First-principles data

compound & symmetry & system & method & remark & result \\
\hline
Bi2Si3O9 & P63/m & V_O center, site 6h at 0.06 0.81 0.25 & DD-RSH-CAM & further charges may be stable & (0/2+) thermodynamic transition level above the valence band edge 3.49 eV; (0/2+) thermodynamic transition level below the conduction band edge 3.14 eV; (1-/0) thermodynamic transition level above the valence band edge 5.98 eV; (1-/0) thermodynamic transition level below the conduction band edge 0.66 eV \\
Cd2OSe & I-42d & (102) surface, ending in Cd over Cd2O2Se2, from the bulk band edges & r2SCAN & - & electron affinity χ 5.51 eV \\
Cu2CdSiSe4 & Pmn21 & Se vacancy, site 4b at 0.23 0.16 0.64 & r2SCAN with HSE06 band edges & - & (0/2+) thermodynamic transition level above the valence band edge 0.28 eV; (0/2+) thermodynamic transition level below the conduction band edge 1.29 eV; (1-/0) thermodynamic transition level above the valence band edge 1.40 eV; (1-/0) thermodynamic transition level below the conduction band edge 0.17 eV; (2-/1-) thermodynamic transition level above the valence band edge 1.48 eV; (2-/1-) thermodynamic transition level below the conduction band edge 0.08 eV \\
CaP3 & P-1 & - & r2SCAN & - & ΔEf -0.75 eV/atom \\